DFT results

PW6B95-D3(BJ) on a saddle from the learned potential OrbMol-v2 gives the gas-phase silylation MoOCl4 + Si2H6 → MoO(SiH3)Cl3 + SiH3Cl (remark: not checked against measurements; DFT didn't confirm this saddle) an electronic energy of the singlet transition state relative to the separated reactants of 138.9 kJ mol⁻¹.
PW6B95-D3(BJ) on a saddle from the learned potential OrbMol-v2 predicts that the gas-phase oxidative addition of H₂ to Ir(CH₂CHCH₂)(CO)₂ to form IrH₂(CH₂CHCH₂)(CO)₂ (remark: not checked against measurements; DFT didn't confirm this saddle) has a saddle-point electronic energy relative to the reactant asymptote on the singlet PES (step 2 of 2) of 32.1 kJ mol⁻¹.
ωB97M-V on a saddle from the learned potential OrbMol-v2 predicts that the gas-phase silylation NbCl5 + Si2H6 → Nb(SiH3)Cl4 + SiH3Cl (remark: not checked against measurements; DFT didn't confirm this saddle) has an electronic energy of the singlet transition state relative to the separated reactants of 116.8 kJ mol⁻¹.
ωB97M-V on a saddle from the learned potential OrbMol-v2 predicts that the gas-phase abstraction Pt(MeCp)(CH3)3 + Cl → Pt(MeCp)(CH2)(CH3)2 + HCl (remark: not checked against measurements; DFT didn't confirm this saddle) has a doublet transition-state energy without ZPE, relative to the free reactants of -35.3 kJ mol⁻¹.